Simulation summary

We ran DFT-HSE06 on Si on O's site in Pb2ZrTiO6 in R3m (on the 9b site with 1 Ti + 1 Zr neighbours at a mean 2.05 Å) (remark: the host's gap is unsure) and found that its transition level above valence band (+4/+2) is 2.85 eV, its transition level below conduction band (+4/+2) is 1.08 eV, its transition level above valence band (+2/-2) is 2.99 eV and its transition level below conduction band (+2/-2) is 0.94 eV.
When B on Si's site next to Te on Si's site in diamond cubic Si in Fd-3m (in its lowest form at each charge) is calculated with DFT-r2SCAN, the transition level above valence band (+1/0) is 0.70 eV, the pressure coefficient of the transition level's height above the valence band (+1/0) is -8 meV/GPa and the pressure coefficient of the transition level's depth below the conduction band (+1/0) is -10 meV/GPa.
When a substitutional C impurity at the N site (C<sub>N</sub>) in YAl<sub>3</sub>N<sub>4</sub> in Cm (ordered alloy, substitution at a 2a site surrounded by 2 aluminum and 2 yttrium atoms, on average 1.99 Å away) is calculated with r2SCAN with HSE06 band edges (remark: the host's gap may be too narrow; this method missed its lab check), the transition level above valence band (0/-1) is 2.25 eV and the transition level below conduction band (0/-1) is 1.46 eV.
We ran r2SCAN+rVV10 on Sn on Ga's site in free-standing monolayer GaTe (remark: such values missed their lab check) and found that its transition level above valence band (+1/0) is 1.16 eV, its transition level below conduction band (+1/0) is 0.69 eV, its transition level relative to the vacuum level (+1/0) is -4.38 eV, its transition level above valence band (0/-1) is 1.64 eV, its transition level below conduction band (0/-1) is 0.21 eV and its transition level relative to the vacuum level (0/-1) is -3.90 eV.
When a substitutional Cl impurity at the Se site (Cl<sub>Se</sub>) in monoclinic arsenic triselenide (Wyckoff position 4e, coordinated by 2 As at 2.41 Å on average) is calculated with DD-RSH-CAM (remark: this method missed its lab check), the transition level above valence band (+1/0) is 1.15 eV, the transition level below conduction band (+1/0) is 1.04 eV, the transition level above valence band (0/-1) is 1.71 eV and the transition level below conduction band (0/-1) is 0.48 eV.
We ran rev-vdW-DF2 on (CO)_Te in free-standing monolayer 2H-MoTe<sub>2</sub> (remark: such values missed their lab check) and found that its transition level above valence band (-1/-2) is 1.46 eV, its transition level below conduction band (-1/-2) is -0.35 eV and its transition level relative to the vacuum level (-1/-2) is -3.62 eV.
When W-site vacancy in a freestanding trigonal-prismatic (2H) WSe<sub>2</sub> monolayer is calculated with r2SCAN+rVV10 (remark: such values missed their lab check), the transition level above valence band (+1/0) is -0.03 eV, the transition level below conduction band (+1/0) is 1.73 eV, the transition level relative to the vacuum level (+1/0) is -5.37 eV, the transition level above valence band (0/-1) is 0.95 eV, the transition level below conduction band (0/-1) is 0.75 eV and the transition level relative to the vacuum level (0/-1) is -4.39 eV.
We ran DD-RSH-CAM on the Al interstitial (Al<sub>i</sub>) in beta-molybdenum disilicide (remark: an unsure finite-size correction; a charge may not be stable; a lower state may be missing; the guest may have taken a host atom's site; this method missed its lab check) and found that its transition level above valence band (+3/+2) is 0.11 eV, its transition level below conduction band (+3/+2) is 0.25 eV, its transition level above valence band (+2/+1) is 0.15 eV and its transition level below conduction band (+2/+1) is 0.21 eV.
When the Zn interstitial (Zn<sub>i</sub>) in fluorite ceria is calculated with DD-RSH-CAM (remark: r2SCAN misplaces the host's 4f levels; a lower state may be missing; this method missed its lab check), the transition level above valence band (+2/+1) is 3.51 eV and the transition level below conduction band (+2/+1) is 1.62 eV.
We ran DD-r2SCAN on F on O's site next to a vacancy of O in α-Al2O3 in R-3c (in its lowest form at each charge) (remark: its two charges lie on unlike sites or axes; not checked against measurements) and found that its transition level above valence band (+1/0) is 7.98 eV, its pressure coefficient of the transition level's height above the valence band (+1/0) is 21 meV/GPa and its pressure coefficient of the transition level's depth below the conduction band (+1/0) is 29 meV/GPa.
We ran DD-r2SCAN on a substitutional Pt impurity at the Mg site (Pt<sub>Mg</sub>) in rocksalt magnesium oxide (minimum-energy configuration at every charge state) (remark: not checked against measurements) and found that its transition level above valence band (+2/+1) is 3.66 eV, its pressure coefficient of the transition level's height above the valence band (+2/+1) is 3 meV/GPa and its pressure coefficient of the transition level's depth below the conduction band (+2/+1) is 62 meV/GPa.
When substitutional Ge on the Sn site in freestanding 1T-SnSe<sub>2</sub> monolayer is calculated with DFT-HSE06 (remark: depends on the cell's size; the defect holds the carrier little better than the perfect sheet does; one charge is never the lowest in HSE06 (negative U); such values missed their lab check), the transition level above valence band (+1/0) is -0.15 eV, the transition level below conduction band (+1/0) is 1.68 eV and the transition level relative to the vacuum level (+1/0) is -6.73 eV.
We ran r2SCAN with HSE06 band edges on a substitutional Ir impurity at the Ga site (Ir<sub>Ga</sub>) in indium gallium zinc oxide in R3m (remark: spin-orbit coupling matters here, and is left out; less sure for a partly filled d or f shell; the host's gap may be too narrow) and found that its transition level above valence band (+2/+1) is 1.08 eV, its transition level below conduction band (+2/+1) is 1.95 eV, its transition level above valence band (+1/0) is 1.98 eV, its transition level below conduction band (+1/0) is 1.04 eV, its transition level above valence band (0/-1) is 2.88 eV and its transition level below conduction band (0/-1) is 0.15 eV.
We ran DD-RSH-CAM on interstitial Cr in beta-Ga2O3 in C2/m (remark: a lower state may be missing; less sure for a partly filled d or f shell; an unsure finite-size correction; the carriers may be the host's own; a charge may not be stable; the host's gap may be too wide; this method missed its lab check) and found that its transition level above valence band (+5/+4) is 0.33 eV and its transition level below conduction band (+5/+4) is 5.41 eV.
We ran DD-RSH-CAM on the C interstitial (C<sub>i</sub>) in alpha-silicon nitride (remark: a lower state may be missing; this method missed its lab check) and found that its transition level above valence band (-1/-2) is 3.99 eV and its transition level below conduction band (-1/-2) is 3.26 eV.
When Sb adsorbed on free-standing single-layer 2H-MoS<sub>2</sub> is calculated with rev-vdW-DF2 (remark: such values missed their lab check), the transition level above valence band (+1/0) is 0.51 eV, the transition level below conduction band (+1/0) is 1.22 eV, the transition level relative to the vacuum level (+1/0) is -5.65 eV, the transition level above valence band (0/-1) is 1.72 eV, the transition level below conduction band (0/-1) is 0.00 eV and the transition level relative to the vacuum level (0/-1) is -4.44 eV.
We ran HISS on a substitutional S impurity at the O site (S<sub>O</sub>) in monoclinic zirconia in P2<sub>1</sub>/c (O site type: 3 × Zr at mean 2.09 Å, spin polarization 1 μB at q = +5 and 0 μB at q = +4, metastable minimum used for q = +4) (remark: it has rearranged away from the named sites; one charge is never the lowest (negative U); an unsure charge correction; the host itself traps this carrier about as well; this method missed its lab check) and found that its transition level above valence band (+5/+4) is 0.97 eV and its transition level below conduction band (+5/+4) is 5.17 eV.
We ran r2SCAN+rVV10 + SOC on an adatom of Zr on free-standing monolayer 1T-ZrSe2 (remark: such values missed their lab check) and found that its transition level above valence band (+2/+1) is 0.08 eV, its transition level below conduction band (+2/+1) is 0.61 eV, its transition level relative to the vacuum level (+2/+1) is -5.76 eV, its transition level above valence band (+1/0) is 0.36 eV, its transition level below conduction band (+1/0) is 0.33 eV and its transition level relative to the vacuum level (+1/0) is -5.48 eV.
When the N interstitial (N<sub>i</sub>) in anatase titanium dioxide is calculated with r2SCAN with HSE06 band edges (remark: a lower state may be missing; an unsure finite-size correction; the host's gap is unsure), the transition level above valence band (+5/+3) is 1.29 eV and the transition level below conduction band (+5/+3) is 2.34 eV.
When a substitutional W impurity at the Hf site (W<sub>Hf</sub>) in monoclinic hafnium oxide in P2<sub>1</sub>/c is calculated with DD-RSH-CAM (remark: spin-orbit coupling matters here, and is left out; less sure for a partly filled d or f shell), the transition level above valence band (+2/+1) is 3.33 eV, the transition level below conduction band (+2/+1) is 3.45 eV, the transition level above valence band (+1/0) is 3.99 eV and the transition level below conduction band (+1/0) is 2.80 eV.
When a substitutional W impurity at the Hf site (W<sub>Hf</sub>) in ordered Hf<sub>0.5</sub>Zr<sub>0.5</sub>O<sub>2</sub> in Pc (overall spin moment 2 μB when the defect charge is 0, 3 μB when it is -1) is calculated with DFT-HSE06, the transition level above valence band (0/-1) is 4.74 eV and the transition level below conduction band (0/-1) is 0.88 eV.
When an interstitial Al atom in low-density a-SiO<sub>2</sub> (averaged over the lowest-energy site in each cell) is calculated with r2SCAN+rVV10 on r2SCAN geometries (remark: not checked against measurements; the glass is a bond-switching model; charge or spin leaves the guest in some cells), the transition level above valence band (+2/+1) is 1.42 eV.
We ran r2SCAN with HSE06 band edges on interstitial Cl in CuAu-ordered GaAlAs2 in P-4m2 (an ordered alloy) (remark: a lower state may be missing) and found that its transition level above valence band (+1/-1) is 0.95 eV and its transition level below conduction band (+1/-1) is 0.90 eV.
We ran r2SCAN+rVV10 with HSE06 band edges on a substitutional Re impurity at the Mo site (Re<sub>Mo</sub>) in 2H-molybdenum diselenide in P6<sub>3</sub>/mmc (remark: spin-orbit coupling matters here, and is left out; less sure for a partly filled d or f shell) and found that its transition level above valence band (+1/0) is 1.05 eV and its transition level below conduction band (+1/0) is 0.34 eV.
When interstitial Mn in 3C-SiC in F-43m is calculated with r2SCAN with HSE06 band edges + a hydrogenic model with r2SCAN's band mass (remark: a lower state may be missing; less sure for a partly filled d or f shell), the transition level above valence band (+1/0) is 2.19 eV and the transition level below conduction band (+1/0) is 0.04 eV.
When an adatom of H on the S face on free-standing monolayer WSSe (Janus 2H) is calculated with r2SCAN+rVV10 + SOC (remark: the same atoms are lower as another defect; such values missed their lab check), the transition level above valence band (+1/0) is 0.89 eV, the transition level below conduction band (+1/0) is 0.69 eV, the transition level relative to the vacuum level (+1/0) is -4.53 eV, the transition level above valence band (0/-1) is 1.58 eV, the transition level below conduction band (0/-1) is 0.00 eV and the transition level relative to the vacuum level (0/-1) is -3.84 eV.
We ran DFT-r2SCAN on substitutional N on the O site in amorphous In-Ga-O (In:Ga = 1:5) (O site, d(O–Ga) = 1.91, 2.06, 2.07 Å and d(O–In) = 2.33 Å in the defect-free cell) (remark: a learned potential made the glass; not checked against measurements, and a related check on crystals missed; one site in one model) and found that its transition level above valence band (+1/-1) is 0.66 eV.
We ran r2SCAN+rVV10 on h-BN (monolayer, free-standing), defect: Sn_N (remark: such values missed their lab check) and found that its transition level above valence band (+1/0) is 0.74 eV, its transition level relative to the vacuum level (+1/0) is -5.30 eV, its transition level above valence band (0/-1) is 3.15 eV and its transition level relative to the vacuum level (0/-1) is -2.89 eV.
We ran DD-RSH-CAM on a substitutional Si impurity at the Al site (Si<sub>Al</sub>) in rhombohedral aluminum fluoride (remark: the host's gap may be too wide; this method missed its lab check) and found that its transition level above valence band (+1/-1) is 12.60 eV and its transition level below conduction band (+1/-1) is 2.92 eV.
When free-standing single layer of 1T-SnS<sub>2</sub> with one adsorbed gold atom is calculated with DFT-HSE06 (remark: depends on the cell's size; a charge is only barely stable; such values missed their lab check), the transition level above valence band (0/-1) is 2.48 eV, the transition level below conduction band (0/-1) is 0.05 eV and the transition level relative to the vacuum level (0/-1) is -4.96 eV.
When GaN (P63mc) is measured, the defect level below the conduction band is 0.58 eV (for Fe, acceptor, Ga site, trap E3, DLTS activation energy) and the defect level below the conduction band is 0.5 eV (for Fe, acceptor-like trap, approximate). We ran DD-RSH-CAM on a substitutional Fe impurity at the Ga site (Fe<sub>Ga</sub>) in hexagonal gallium nitride (remark: less sure for a partly filled d or f shell; this method missed its lab check) and found that its transition level above valence band (0/-1) is 3.43 eV and its transition level below conduction band (0/-1) is 0.21 eV.
When W-site vacancy in a freestanding trigonal-prismatic (2H) WTe<sub>2</sub> monolayer is calculated with r2SCAN+rVV10 + SOC (remark: such values missed their lab check), the transition level above valence band (-1/-2) is 1.21 eV, the transition level below conduction band (-1/-2) is -0.35 eV and the transition level relative to the vacuum level (-1/-2) is -3.38 eV.